{"formula": "aqueous conversion of [MoO2(H3SiO4)(OH)(H2O)2] (distorted octahedral, singlet, ligand bound by 1 O, protonated at O ×3) to [MoO2(H3SiO4)(OH)(H2O)] (trigonal bipyramidal, singlet, ligand bound by 1 O, protonated at O ×3)", "case": "balanced by liquid water; ligand, in any protonation state: silicate", "xc": "LC-ωPBE-D3(BJ)/SMD//B3LYP-D4 with no outer waters", "remark": "not checked against measurements", "standard Gibbs energy change at 25 °C [kJ/mol]": -7.5}
{"formula": "aqueous conversion of [SrF(OH)(H2O)6] (distorted dodecahedral, singlet) to [SrF(OH)(H2O)4] (trigonal prismatic, singlet)", "case": "reaction balanced with liquid water", "xc": "PBE0-D3(BJ)/SMD//B3LYP-D4 with no outer waters", "remark": "not checked against measurements", "standard Gibbs energy change at 25 °C [kJ/mol]": 4.1}
{"formula": "aqueous conversion of [Zn(NO3)(H2O)5]⁺ (octahedral, singlet, ligand bound by 1 O) to [Zn(NO3)(H2O)4]⁺ (trigonal bipyramidal, singlet, ligand bound by 1 O)", "case": "balanced by liquid water; ligand, in any protonation state: nitrate", "xc": "LC-ωPBE-D3(BJ)/SMD//B3LYP-D4 with no outer waters", "remark": "not checked against measurements", "standard Gibbs energy change at 25 °C [kJ/mol]": 5.0}
{"formula": "aqueous conversion of [Fe(C2H6O7P2)(OH)(H2O)3] (octahedral, sextet, ligand bound by 2 phosphoryl O, protonated at alcohol O and phosphoryl O ×2) to [Fe(C2H5O7P2)(H2O)4] (octahedral, sextet, ligand bound by 2 phosphoryl O, protonated at alcohol O and phosphoryl O)", "case": "balanced by liquid water; ligand, in any protonation state: 1-hydroxyethane-1,1-diphosphonate", "xc": "PBE0-D3(BJ)/SMD//B3LYP-D4 with no outer waters", "remark": "not checked against measurements", "standard Gibbs energy change at 25 °C [kJ/mol]": 8.1}
{"formula": "aqueous conversion of C4H3O4⁻ (singlet, protonated at carboxyl O) to C4H3O4⁻ (singlet, closed by a hydrogen bond from an acidic OH to another of its oxygens, protonated at carboxyl O)", "case": "ligand, in any protonation state: maleate", "xc": "PBE0-D3(BJ)/SMD//B3LYP-D4 with no outer waters", "remark": "not checked against measurements", "standard Gibbs energy change at 25 °C [kJ/mol]": -29.3}
{"formula": "aqueous conversion of [Cu(H2P2O7)(H2O)5] (octahedral, doublet, ligand bound by 1 phosphoryl O, protonated at phosphoryl O ×2) to [Cu(H2P2O7)(H2O)4] (square pyramidal, doublet, ligand bound by 1 phosphoryl O, protonated at phosphoryl O ×2)", "case": "balanced by liquid water; ligand, in any protonation state: pyrophosphate", "xc": "ωB97M-V/SMD//B3LYP-D4 with no outer waters", "remark": "not checked against measurements", "standard Gibbs energy change at 25 °C [kJ/mol]": 1.8}
{"formula": "aqueous conversion of [NiCl4(H2O)2]²⁻ (octahedral, triplet) to [NiCl4(H2O)]²⁻ (square pyramidal, triplet)", "case": "reaction balanced with liquid water", "xc": "LC-ωPBE-D3(BJ)/SMD//B3LYP-D4 with no outer waters", "remark": "not checked against measurements; a species may have a lower form", "standard Gibbs energy change at 25 °C [kJ/mol]": -10.9}
{"formula": "aqueous conversion of [Ni(C7H4O3)(H2O)4] (octahedral, triplet, ligand bound by 1 carboxyl O and 1 phenolic O) to [Ni(C7H5O3)(OH)(H2O)4] (octahedral, triplet, ligand bound by 1 carboxyl O, protonated at phenolic O)", "case": "balanced by liquid water; ligand, in any protonation state: salicylate", "xc": "r2SCAN-D4/SMD//B3LYP-D4 with no outer waters", "remark": "not checked against measurements", "standard Gibbs energy change at 25 °C [kJ/mol]": 24.5}
{"formula": "aqueous conversion of [Hf(HPO4)(OH)2(H2O)3] (pentagonal bipyramidal, singlet, ligand bound by 2 phosphoryl O, protonated at phosphoryl O) to [Hf(HPO4)(OH)2(H2O)3] (octahedral, singlet, ligand bound by 1 phosphoryl O, protonated at phosphoryl O)", "case": "ligand, in any protonation state: phosphate", "xc": "r2SCAN-D4/SMD//B3LYP-D4 with no outer waters", "remark": "not checked against measurements", "standard Gibbs energy change at 25 °C [kJ/mol]": 5.1}
{"formula": "aqueous conversion of [MoO3Cl2(H2O)]²⁻ (distorted octahedral, singlet) to [MoO3Cl2]²⁻ (trigonal bipyramidal, singlet)", "case": "reaction balanced with liquid water", "xc": "PBE0-D3(BJ)/SMD//B3LYP-D4 with no outer waters", "remark": "not checked against measurements", "standard Gibbs energy change at 25 °C [kJ/mol]": -8.8}
{"formula": "aqueous conversion of [Fe(C2O4)(OH)(H2O)3] (octahedral, sextet, ligand bound by 2 carboxyl O) to [Fe(C2O4)(OH)(H2O)2] (trigonal bipyramidal, sextet, ligand bound by 2 carboxyl O)", "case": "balanced by liquid water; ligand, in any protonation state: oxalate", "xc": "ωB97M-V/SMD//B3LYP-D4 with no outer waters", "remark": "not checked against measurements", "standard Gibbs energy change at 25 °C [kJ/mol]": 10.0}
{"formula": "aqueous conversion of [CuF2(H2O)4] (octahedral, doublet) to [CuF2(H2O)3] (square pyramidal, doublet)", "case": "reaction balanced with liquid water", "xc": "PBE0-D3(BJ)/SMD//B3LYP-D4 with no outer waters", "remark": "not checked against measurements", "standard Gibbs energy change at 25 °C [kJ/mol]": -8.4}